Simulation summary

the reaction AlH3(N(CH3)3)* → AlH3* + N(CH3)3* on Al-terminated θ-CuAl2(001) precovered with 1.1 acac per nm², 1.83 nm² cell, acac: acetylacetonate | r²SCAN+rVV10//rev-vdW-DF2 (remark: the same calculation in rev-vdW-DF2 missed its lab check on clean surfaces' barriers; only an estimate, as no saddle converged) | activation barrier from the adsorbed reactant: 1.14 eV | energy of the transition state relative to the gas-phase reactant: -0.72 eV
interstitially dissolved F at the (103)[010] symmetric tilt boundary in C11b MoSi2, one impurity atom per 0.99 nm² | RPBE (remark: not checked against measurements) | Rice-Wang change in the work of separation per solute atom (negative if embrittling) (solute at its most stable site on either fracture surface): -4.74 eV
rhombohedral AlF3, Cr interstitial | DD-RSH-CAM (remark: a lower state may be missing; this method missed its lab check on levels) | zero phonon line (hole capture at charge +1): 9.15 eV | relaxation energy (hole capture at charge +1): 1.71 eV | mean phonon energy (hole capture at charge +1): 66 meV | lower bound on the Huang Rhys factor (hole capture at charge +1): 26.1 | classical barrier to nonradiative capture (hole capture at charge +1): 8.06 eV | emission peak if radiative (hole capture at charge +1): 7.44 eV
homogeneous gas-phase protolytic reaction between HfI4 and N2H4 producing Hf(NH2NH)I3 and HI | ωB97X-D3(BJ) | activation entropy at 298 K and 1 bar (from separated reactants, singlet path): -152.0 J/(mol K) | zero-point contribution to the activation enthalpy (from separated reactants, singlet path): -11.5 kJ/mol
one N atom on free-standing pristine graphene, at the transition state for passing through | RPBE-D3(0) on r²SCAN+rVV10 geometries (remark: bonds of the sheet break open; the spin state depends on the k-mesh) | net spin moment: 0.84 μB
gas-phase reaction WCl4 + H2 → WHCl3 + HCl | ωB97M-V//PBE0-D3(BJ) (remark: not checked against measurements) | reaction enthalpy at 298 K: 89.0 kJ/mol | Gibbs energy of reaction at 298 K and 1 bar: 77 kJ/mol | Gibbs energy of reaction at 500 K and 1 bar: 69 kJ/mol | Gibbs energy of reaction at 700 K and 1 bar: 60 kJ/mol
gas-phase dissociation SnCl4(py)⁺ (in loosely held pieces) → SnCl3(py) + Cl⁺, py: pyridine | ωB97M-V//ωB97X-D3(BJ) (remark: not checked against measurements; DFT may falsely share the charge between the ion's pieces) | dissociation energy at 0 K: 6.98 eV
clean Si(001)-2×1, band of the P-H stretch of PH2 bonded to Si (2 modes per cell) at the reacting site after the step PH3(g) → PH2* + H* (at the two atoms of one dimer (bare Si and bare C)), 2.4 nm² cell | r²SCAN+rVV10 (remark: the product may have lower forms) | mean length of the stretching bonds: 1.423 Å | Cartesian force constant between the bond's two atoms (along the bond): 19.5 eV/Å²
amorphous ternary oxide containing indium and zinc in a mole ratio of 1 to 1, 36 In atoms, non-defective cell, melt-quench realization 2 | HSE06 on r²SCAN geometries (remark: such values missed their lab check, which had only other elements; a learned potential made the glass) | mean size of the quadrupole coupling C_Q of ¹¹⁵In (over all): 216 MHz | mean size of the quadrupole coupling C_Q of ¹¹⁵In (over the 17 bonded to 5 O): 229 MHz | mean size of the quadrupole coupling C_Q of ¹¹⁵In (over the 17 bonded to 6 O): 196 MHz
V_O near the interface of amorphous HfO2 deposited on monolayer WSe2, a-HfO2 side, 4.2 Å from interface 2, site with 3 Hf nearest neighbors | TASK (remark: one site in one model; shallow levels aren't counted; a nearby site is lower; a lower state of another sort isn't counted; a lower structure may be missing) | stable charge across the gap of monolayer WSe2: 2 e
the product complex of the gas-phase silylation Ru(Me-amd)2(CO)2 + Si2H6 → Ru(Me-amd)(SiH3)(CO)2 + SiH3N(C(CH3)(NCH3))(CH3), singlet; Me-amd: N,N'-dimethylacetamidinate | ωB97M-V//ωB97X-D3(BJ) (remark: not checked against measurements) | enthalpy at 298 K relative to the separated reactants: -117.6 kJ/mol
amorphous Si3N4 with 4.3 NH2 and 4.3 NH per nm², reaction Hf(NEtMe)4 → HfC12H32N4* (in which the surface's N-Si bond parts; Hf(NEtMe)4 = tetrakis(ethylmethylamido)hafnium), 2.33 nm² cell | rev-vdW-DF2//r²SCAN+rVV10 (remark: r2SCAN+rVV10 missed its lab check on barriers; its edge-sharing tetrahedra may be unusually reactive; one patch of a glass that a learned potential made; other bonds change too; the slab has a lower form) | activation barrier (from the adsorbed state): 1.37 eV | transition-state energy (relative to the separated reactants): 0.38 eV
Mg-doped polar orthorhombic Hf0.5Zr0.5O2 (Pca2₁) with Mg on 6.25% of cation sites and charge-compensating vacancies on 3.12% of O sites, fully relaxed, single Hf15Zr15Mg2O62 SQS | r²SCAN+rVV10 | mean static permittivity (at fixed strain): 23.1 | static permittivity along the long axis a (at fixed strain): 19.6 | static permittivity along b (at fixed strain): 23.7 | static permittivity along the polar axis c (at fixed strain): 25.9
one molybdenum adatom on a 1×1 commensurate cobalt overlayer two atomic layers thick on Cu(100) | r²SCAN+rVV10 (remark: not checked against measurements; functionals disagree on its spin; the added element's arrangement is assumed) | hopping diffusion barrier in the easiest direction: 0.387 eV | barrier for exchange with a surface atom: 0.930 eV
the asymmetric 55° grain boundary (-11 7 4 1)/(-3 4 -1 -6) in hcp Ru | LAK + Landauer transport (remark: the same calculation in r2SCAN missed its lab check) | specific resistance: 0.842 fΩ m² | mean electron reflection probability (incident from the (-11 7 4 1) grain): 53.8 % | mean electron reflection probability (incident from the (-3 4 -1 -6) grain): 60.9 % | Landauer conductance per area: 0.6811 ×10¹⁵ S/m²
gaseous SiCl(NH2)2, name: diamidochlorosilicon | ωB97M-V//ωB97X-D3(BJ) | Si 3p share of the extra electron's orbital in the relaxed anion: 42 % | Si 3s share of the extra electron's orbital in the relaxed anion: 29 % | Cl 3p share of the extra electron's orbital in the relaxed anion: 12 % | H 1s share of the extra electron's orbital in the relaxed anion: 6 % | N 2p share of the extra electron's orbital in the relaxed anion: 5 % | root-mean-square radius of the extra electron's orbital in the relaxed anion: 1.9 Å
the gas-phase dissociative electron attachment e⁻ + LuMe2 → LuMe + CH3⁻ | B2GP-PLYP-D3(BJ)//ωB97X-D3(BJ) (remark: not checked against measurements) | thermochemical threshold energy at 0 K: 2.05 eV
slab model of the orthorhombic Pca21 ZrO2 (001) surface (free-standing, 4 cation layers), polarization along c, 1 F⁻ adsorbed on the positive surface and 1 O replaced by F on the negative surface per 27 Å² cell | r²SCAN+rVV10 (remark: not checked against measurements) | mean cation Bader charge in cation layer 1 (counted from the polarization's positive face): 2.65 e | mean cation Bader charge in cation layer 2 (counted from the polarization's positive face): 2.68 e | mean cation Bader charge in cation layer 3 (counted from the polarization's positive face): 2.68 e | mean cation Bader charge in cation layer 4 (counted from the polarization's positive face): 2.65 e
Y-O bond-breaking reaction in wet etching of Y silicate by aqueous H3PO4 (cluster model Y(OH)2(H2O)-OSi(OH)3), 3 added explicit waters, c(etchant) = 1 mol/L, via initial addition of the new group to the metal | ωB97M-V/SMD//B3LYP-D4 (remark: this method missed its lab check; rough, as its top isn't a saddle; the metal has fewer neighbors than in many solids, so may react far more easily than its film; the metal may hold too few waters; ωB97M-V's barriers on metals are below measured ones; forms with a further bridge, which can be much lower, were left out) | gas-phase electronic part of the Gibbs energy barrier at 25 °C: 204.2 kJ/mol | continuum solvation part of the Gibbs energy barrier at 25 °C: -147.8 kJ/mol | zero-point part of the Gibbs energy barrier at 25 °C: -3.4 kJ/mol | thermal enthalpy part of the Gibbs energy barrier at 25 °C: -2.7 kJ/mol | entropic (-TΔS) part of the Gibbs energy barrier at 25 °C: 3.6 kJ/mol
cluster of 6 Mo atoms on a MoS2 monolayer, most stable structure located, not reacted with the substrate | rev-vdW-DF2 (remark: the same calculation in r2SCAN+rVV10 missed its lab check) | binding energy per atom against isolated adatoms (positive if bound): 2.64 eV | energy per atom relative to the bulk metal: 2.42 eV | binding energy per atom against free atoms (positive if bound): 4.34 eV | energy to split into adsorbed clusters of 3 and 3 atoms: 5.20 eV
monoclinic GaInO4Zn [P2/m], Zn–vacancy defect pair (Zn_Ga–Vac_O), cation-ordered cell, O site with 2 Ga + 2 Zn neighbours and average bond length 1.99 Å, M = 1 μB at charge 0, M = 0 μB at charge -1 | HSE06 + one-dimensional multiphonon theory (remark: one charge is never the lowest (negative U); other routes probably dominate; such values missed their lab check badly, and real capture can be far faster) | direct multiphonon capture cross-section at 300 K (hole capture at charge -1): 1.9e-23 cm² | direct multiphonon capture cross-section at 450 K (hole capture at charge -1): 3.9e-22 cm² | direct multiphonon capture coefficient at 300 K (hole capture at charge -1): 1.5e-16 cm³/s | activation energy of the capture cross-section near 300 K (hole capture at charge -1): 0.18 eV
monoclinic ZrO2(001) on amorphous SiO2, O atom (bonded to 2 Si at 1.59 to 1.60 Å with an angle of 153°; 2.0 Å into the amorphous SiO2 from the interface) in a stack | DFT-HSE06 (remark: one small model of the interface) | intrinsic-atomic-orbital (IAO) charge of O (ground state): -0.93 e
the aqueous cleavage of the Si-O bond of Si(OH)3-OH by water (helped by H3PO4), 3 further explicit waters, etchant at 1 mol/L, associative path | r²SCAN-D4/SMD//B3LYP-D4 (remark: this method missed its lab check) | Gibbs energy barrier at 25 °C (largest rise from the reactants or any minimum reached first): 68.1 kJ/mol | log10 of the Eyring rate per bond in s⁻¹ (25 °C, 1 mol/L of etchant): 0.9
4H-CSi, F-for-C substitution, 4H polytype, charge +2, spin 1/2, on the quasi-cubic site of C, about Cs symmetry, nucleus: Si with 4 C at 1.87 to 1.91 Å, 2.88 Å from the atom with the most spin, mean of 2 alike | DFT-HSE06 (remark: this charge is never the stable one; rough, as it's sensitive to the k-mesh; the isotropic part lacks core polarization) | isotropic ²⁹Si hyperfine coupling a: -29.3 MHz | axial ²⁹Si hyperfine coupling b (A∥ = a + 2b): -1.27 MHz